DFT results

crystal & symmetry & case & functional & result \\
\hline
MnP-type PdGe & Pnma & (001) surface, 12.7 Å film & PBE & mean nearest-neighbour distance 2.523 Å; slab thickness between the outermost nuclei 11.54 Å; minimum atomic pair distance r$_{min}$ 2.505 Å \\
monoclinic In$_{2}$Ga$_{2}$SSe$_{3}$ & Cm, No. 8 & two-dimensional crystal, layer count 1 & PBE+D3(BJ) & mean nearest-neighbour distance 2.482 Å; thickness t measured between outermost atomic centres 5.205 Å; cell length a 3.831 Å; lattice parameter b 6.673 Å \\